Calculated properties

Q: What does TASK give for V_As + F near the Al$_2$O$_3$/In$_{0.5}$Ga$_{0.5}$As(001) interface with cation termination (2.0 Å into the In$_{0.5}$Ga$_{0.5}$As from interface 1, its upper cation-terminated (001) face against Al$_2$O$_3$) (remark: one site in one model; one charge is only metastable; its depth differs with its charge; the same calculation in HSE06 missed its lab check)?
A: The trap energy E$_T$ − E$_V$ for the +1/0 transition, with respect to the In$_{0.5}$Ga$_{0.5}$As valence band is -0.28 eV.